- Si DB (O_3 back-bonds) with added F near the SiO2/Si(111) interface, z = 4.8 Å into amorphous SiO2, with z = 0 at interface 2: HISS (remark: one site in one model; shallow levels aren't counted; a lower structure may be missing) stable charge across the gap of Si 0.00 e
- amorphous In-Ga-Zn oxide (In:Ga:Zn = 1:3:6), In atom (bonded to 5 O at 2.10 to 2.17 Å), defect-free, quenched sample 6: HSE06 on r2SCAN geometries (remark: such values missed their lab check, which had only other elements; a learned potential made the glass) quadrupole coupling C_Q of ¹¹⁵In 157 MHz
- the aqueous cleavage of the Si-O bond of Si(CH3)(OH)2-OSi(OH)3 (a cluster model of a low-k organosilicate) by H2F3⁻, 3 further explicit waters, etchant at 1 mol/L, associative path: ωB97M-V/SMD//B3LYP-D4 (remark: this method missed its lab check; in ωB97M-V/SMD it lies below a neighboring minimum, so is no barrier from that side) Gibbs energy of the second transition state relative to the separated reactants (H transfer, 25 °C) 46.9 kJ/mol
- amorphous multicomponent oxide with In, Ga and Zn cations in a mole ratio of 3:1:1, O atom (neighbours Ga at 2.08 Å (which has 4 O), In at 2.09 Å (5 O), In at 2.19 Å (6 O), In at 2.31 Å (6 O); 2.68 Å from the defect) at an O vacancy holding one H (charge +1; as H on metal; the missing O was bonded to 2 In and 1 Ga; nearest metals Ga at 1.8 Å, In at 2.1 Å, In at 2.6 Å, In at 3.2 Å and In at 3.7 Å): r²SCAN (remark: not checked against measurements; a learned potential made the glass; without the cell's charged background, about 0.2 eV higher per unit of positive charge; with the core hole its sign may differ) initial-state O 1s binding-energy shift (relative to its element's mean in the defect-free film) 0.40 eV, initial-state O 1s binding-energy shift (relative to the same atom without the defect) 0.59 eV
- reaction Rh(EtCp)(cod)* → Rh(cyclo[C(CHCH3)CHCHCHCH])(cod)* + H* on Rh(211) precovered with 7.9 NH per nm², 1.78 nm² cell, cod: 1,5-cyclooctadiene: r2SCAN+rVV10//rev-vdW-DF2 (remark: the same calculation in rev-vdW-DF2 missed its lab check on clean surfaces' barriers; the slab's lower magnetic state isn't used; it binds differently on the clean surface) energy of the transition state less that on the clean surface, both relative to the gas 2.95 eV
- β-trisilicon tetranitride, P-for-Si substitution neighboring a Ge-for-Si substitution, charge 0, spin 1/2, about C1 symmetry, nucleus: N with 1 P at 1.57 Å, 1 Si at 1.72 Å and 1 Ge at 2.02 Å, 2.02 Å from the atom with the most spin: HSE06 (remark: this charge is never the stable one) isotropic ¹⁴N hyperfine coupling a 118 MHz, axial ¹⁴N hyperfine coupling b (A∥ = a + 2b) 5.24 MHz, quadrupole coupling eQVzz/h of ¹⁴N -2.42 MHz, field-gradient asymmetry η 0.68, net spin on the atom (in its Voronoi cell) 0.153 electrons, net s spin on the atom (in its PAW sphere) 0.037 electrons
- a regular Si-Si bond near the interface of SiO2 on relaxed Si0.25Ge0.75(001), 0.7 Å into the Si0.25Ge0.75 from interface 2, total charge 0, reaction: Si-Si + H2O → Si-OH + H-Si: HSE06 (remark: one path at one site in one model; the bonds that change differ from those named; the reactants have a lower arrangement; not checked against measurements) energy of the initial state relative to the neutral site alone and H2O in the gas 0.23 eV
- amorphous HfO2/monolayer MoS2 stack, Hf atom (bonded to 6 O at 1.92 to 2.39 Å; 2.5 Å from the defect's centre; 6.1 Å into the amorphous HfO2 from the interface) at an O vacancy (charge +2; 4.2 Å into the amorphous HfO2 from the interface) in a stack: PBEsol ΔSCF on HSE06+D3(BJ) geometries (remark: atoms' shifts narrowly missed their lab check; one small model of the interface; the frozen core made Hf's shifts 21% too large in test molecules) core-level Hf 4f binding-energy shift (relative to the mean line inside the amorphous HfO2 without the defect) 0.40 eV, initial-state part of the Hf 4f shift (relative to the mean line inside the amorphous HfO2 without the defect) 0.39 eV, final-state (screening) part of the Hf 4f shift (relative to the mean line inside the amorphous HfO2 without the defect) 0.01 eV
- Ni-for-Al substitution at the coincidence-site-lattice interface of θ-CuAl2(001) (Al-terminated) and α-quartz SiO2(0001) (O-terminated), most stable solute position, Γ = 1/1.08 atoms/nm², 3:5 interface supercell, twisted by 15°, SiO2 lattice strained 3.5% and -0.4%: r²SCAN (remark: an idealized interface, with no sites tried inside the SiO2; the partner has distorted) shortest Ni-Al distance from the solute 2.30 Å, shortest Ni-Cu distance from the solute 2.65 Å, Voronoi volume of the Ni solute 13.6 Å³
- W_Ga defect near the interface between amorphous Al2O3 and the amorphous InGaZnO4 beneath it, site in the amorphous InGaZnO4 film, 0.6 Å off interface 2, CN = 5 (O): HSE06 (remark: one site in one model; this method missed its lab check) isotropic W-183 hyperfine coupling of the atom with the most spin (charge state +2) 24.4 MHz
- boundary diffusion of B along the commensurate (coincidence) Cu(111)/3C-SiC(111) interface, Si termination, 13:9 coincidence cell, rotation angle 13.9°, SiC strained by -1.4% and -1.4%: RPBE (remark: the same calculation in r2SCAN missed its lab check; an idealized interface) activation energy including any defect formation (along [-101]) 1.19 eV, activation energy including any defect formation (along [1-21]) 1.19 eV, activation energy in the easiest direction minus the bulk's 0.31 eV, activation energy in the easiest direction minus the bulk's, plus the segregation energy -0.56 eV
- bare Al(111) surface, ordered monolayer of the alkyne C14H26 (R-C≡CH → RCC* + ½ H2, R = dodecyl), 4.84 × 10¹⁴ molecules/cm², 1 per cell: BEEF-vdW on rev-vdW-DF2 geometries (remark: not checked against measurements; a thicker slab binds a little more weakly) reaction energy per molecule (from the uncoated surface and the gas, negative if favourable) -0.97 eV
- reaction AlH3(N(CH3)3)* → AlH2(N(CH3)3)* + H* on Al/Ir-terminated IrAl(110) precovered with 2.9 PF3 per nm², slab area 1.02 × 10⁻¹⁴ cm² per cell: harmonic transition-state theory on rev-vdW-DF2 (remark: this method missed its lab check on clean surfaces' barriers; a bond is so stretched that an adsorbate may be little more than its pieces; it may split as it lands; may be too fast, as any rise to the separated fragments isn't counted) log10 of the forward rate constant in s⁻¹ (200 °C) 11.1, log10 of the forward rate constant in s⁻¹ (300 °C) 11.4, log10 of the forward rate constant in s⁻¹ (400 °C) 11.6
- argutite (germanium oxide), Os-for-Ge substitution, M_tot = 0 μ_B at q = +2, M_tot = 1 μ_B at q = +1: HSE06 + one-dimensional multiphonon theory (remark: other routes probably dominate; such values missed their lab check badly, and real capture can be far faster) direct multiphonon capture cross-section at 300 K (hole capture at charge +1) 4.1e-23 cm², direct multiphonon capture cross-section at 150 K (hole capture at charge +1) 6.7e-24 cm², direct multiphonon capture cross-section at 450 K (hole capture at charge +1) 8.8e-23 cm², direct multiphonon capture coefficient at 300 K (hole capture at charge +1) 4.2e-16 cm³/s, activation energy of the capture cross-section near 300 K (hole capture at charge +1) 0.06 eV
- amorphous gallium-zinc oxide (1:2 Ga:Zn), H atom (of a hydroxyl; nearest O at 0.984 and 1.89 Å; its O has Ga at 1.91 Å (which has 4 O), Zn at 2.02 Å (4 O)) at interstitial H (charge +1; as a hydroxyl; nearest metals Ga at 2.5 Å, Zn at 2.5 Å, Zn at 2.8 Å, Ga at 3.0 Å and Zn at 3.3 Å): HSE06 on r2SCAN geometries (remark: such values missed their lab check, which had only other elements; a learned potential made the glass; includes a lasting rearrangement of the glass) quadrupole coupling C_Q of ²H 0.236 MHz, field-gradient asymmetry η 0.11
- adsorbed SiH3CH3 on NiSi(111) (mixed Ni/Si termination, Cl precoverage 6.9 nm⁻²), slab area 1.16 × 10⁻¹⁴ cm² per cell: optB88-vdW//rev-vdW-DF2 (remark: the same calculation in rev-vdW-DF2 missed its lab check on clean surfaces) adsorption energy (negative if bound) -0.44 eV
- a shorted capacitor of polar (Pca21) HfO2 (001) between Si-ended MoSi2(001) electrodes, 8 cation planes thick, tetragonal MoSi2 strained to fit the film, abrupt single-domain model, polarization counted from cubic fluorite, polarized from bottom to top, with one O moved from the film's outermost layer into the electrode at the bottom interface, one per 52 Å², neutral cell, planes counted from the interface that the polarization points away from: r2SCAN+rVV10 (remark: not checked against measurements) mean cation Bader charge in cation plane 1 2.50 e, mean cation Bader charge in cation plane 2 2.65 e, mean cation Bader charge in cation plane 3 2.65 e, mean cation Bader charge in cation plane 4 2.66 e, mean cation Bader charge in cation plane 5 2.66 e, mean cation Bader charge in cation plane 6 2.66 e
- WO3 (amorphous), reaction W-O + H2S → W-SH + H-O of one molecule with one W-O bond, single 1.94 Å bond picked for low TS energy, attacked W 5-fold coordinated by O, leaving O 2-fold coordinated by W, bond angle at that O 105°: PBE0-D3(BJ) on r2SCAN+rVV10 geometries (remark: barely checked against measurements; a learned potential made the glass; other bonds change too; its cells are open ones, with large voids; probably about 0.2 eV too low, to judge by coupled cluster on molecules; the search is unsure in glasses with a metal; the attacked bond doesn't fully break) activation barrier (from the molecule's lowest state beside the bond) 0.69 eV
- amorphous multicomponent oxide with In, Ga and Zn cations in a mole ratio of 1:2:1, Ga atom (neighbours O at 1.87, 1.88, 2.12 and 2.16 Å; H at 1.59 Å; nearest metal Zn at 3.00 Å; 1.59 Å from the defect) at an O vacancy holding one H (charge +1; as H on metal; the missing O was bonded to 1 In and 2 Ga; nearest metals Ga at 1.8 Å, In at 2.3 Å, Zn at 2.8 Å, Zn at 2.8 Å and Zn at 3.1 Å): HSE06 ΔSCF on r2SCAN geometries (remark: not checked against measurements; a learned potential made the glass; without the cell's charged background, about 0.2 eV higher per unit of positive charge) core-level Ga 2p binding-energy shift (relative to its element's mean in the defect-free film) -0.05 eV
- the aqueous cleavage of the Ge-Si bond of GeH2-Si on an edge of a ten-atom cage cut from silicon and capped with H, as on a (100) face, with Si elsewhere (a cluster model of SiGe) by water, 3 further explicit waters, in pure water, direct path with no adduct: ωB97M-V/SMD//B3LYP-D4 (remark: this method missed its lab check; no saddle was found, so a constrained structure stands in for it) electronic energy of the first transition state relative to the separated reactants (Ge-O forms and Ge-Si breaks) 129.5 kJ/mol
- the reaction CH2CCHCCH2* → CH2CCHCCH* + H* on Al/Cu-terminated η2-CuAl(001) (axes b < c < a): optB88-vdW//rev-vdW-DF2 (remark: the same calculation in rev-vdW-DF2 missed its lab check) activation barrier from the adsorbed reactant 1.43 eV
- pristine monoclinic ZrO2(-111), C atom (bonded to 3 H and C; one of 4 alike) of intact adsorbed SiH3(NiPr2), adsorbate coverage of 0.75 per nm²: r2SCAN ΔSCF on r2SCAN+rVV10 geometries (remark: its lab check passed, but had no case like this) core-level C 1s binding energy (from the vacuum level of the adsorbate-free surface, calibrated to one measured line) 289.49 eV
- Rh in place of one Pt atom 4.6 Å below the Pt(111) surface: rev-vdW-DF2 (remark: this method missed its lab check on pure metals) substitution energy (Rh taken from solid Rh, Pt returned to solid Pt) -0.05 eV
- α-aluminium oxide, Al vacancy defect neighboring a Hf-for-Al substitution, charge +2, spin 2, about C1 symmetry, nucleus: O with 3 Al at 1.84 to 2.01 Å, 3.07 Å from the atom with the most spin: PBEsol on HSE06 geometries (remark: the ground state is unsure) isotropic ¹⁷O hyperfine coupling a -6.27 MHz, axial ¹⁷O hyperfine coupling b (A∥ = a + 2b) -22.1 MHz, quadrupole coupling eQVzz/h of ¹⁷O -8.07 MHz, net spin on the atom (in its Voronoi cell) 0.575 electrons
- CCH2CH2CCCHCHC on N/Ir(111) at an N precoverage of 3.9 atoms/nm², slab area 1.03 × 10⁻¹⁴ cm² per cell: r2SCAN+rVV10//rev-vdW-DF2 (remark: the same calculation in rev-vdW-DF2 missed its lab check on clean surfaces) formation energy (against CH4(g) and H2(g)) 8.85 eV, change in adsorption energy from the clean surface (positive if weaker) 1.34 eV
- gaseous Fe(acac), name: (acetylacetonato)iron: CCSD(T)//ωB97X-D3(BJ) (remark: a ground state's spin is unsure) adiabatic electron affinity 0.60 eV
- Zn atom dissolved interstitially in amorphous Zn2SiO4, in charge state +2, EF = (E_VBM + E_CBM)/2, averaged over the most favourable site per cell: PBEsol on r2SCAN geometries (remark: not checked against measurements; a learned potential made the glass) solution energy (against bulk Zn) -1.09 eV, solution energy (against a free Zn atom) -2.68 eV
- amorphous GaF3, reaction Ga* + 3 F* + PMe3(g) → Ga vacancy + GaF3(PMe3)(g) at a top Ga atom (originally bonded to 5 F), 1.39 nm² cell: rev-vdW-DF2//r2SCAN+rVV10 (remark: not checked against measurements; one site of one small amorphous model) overall reaction energy per atom removed 0.81 eV
- aqueous cleavage of the Si-Si bond of SiF2-Si on an edge of a ten-atom silicon cage capped with H, as on a (100) face (a cluster model of silicon), by F⁻ with NH4⁺, reactants plus 3 explicit H2O, preformed etchant complex conc. 1 M, associative mechanism: ωB97M-V/SMD//B3LYP-D4 (remark: this method missed its lab check; no saddle was found, so a constrained structure stands in for it) electronic energy of the second transition state relative to the separated reactants (Si-Si breaks) -33.5 kJ/mol
- amorphous Ga-Zn oxide (Ga:Zn = 1:1), O atom (bonded to 2 Ga and 1 Zn; to 2 Ga and 2 Zn without the defect; 1.90 Å from the defect) at interstitial H (charge +1; as a hydroxyl; nearest metals Zn at 2.5 Å, Ga at 2.5 Å, Zn at 2.5 Å, Zn at 2.6 Å and Ga at 2.8 Å): r²SCAN (remark: not checked against measurements; a learned potential made the glass; includes a lasting rearrangement of the glass; without the cell's charged background, about 0.2 eV higher per unit of positive charge; with the core hole its sign may differ) initial-state O 1s binding-energy shift (relative to its element's mean in the defect-free film) 0.32 eV, initial-state O 1s binding-energy shift (relative to the same atom without the defect) 0.12 eV
- GaAs (gallium(III) arsenide), Si-for-As substitution neighboring a Se-for-As substitution, charge 0, atom: Si with 4 Ga at 2.37 to 2.38 Å, part of the defect: r2SCAN ΔSCF (remark: such values missed their lab check; one k-point can split like atoms by about 0.3 eV; the frozen core may make Si's shifts 10 to 20% too large) core-level Si 2p binding-energy shift (relative to Si on Ga's site at charge +1) -2.72 eV, initial-state part of the Si 2p shift (relative to Si on Ga's site at charge +1) -2.66 eV, final-state (screening) part of the Si 2p shift (relative to Si on Ga's site at charge +1) -0.06 eV
- B2H6(ads) on freestanding ML-WSe2, molecularly adsorbed at 0.66 per nm²: ωB97M-V//r2SCAN+rVV10 (remark: not checked against measurements) adsorption energy (negative if bound) -0.27 eV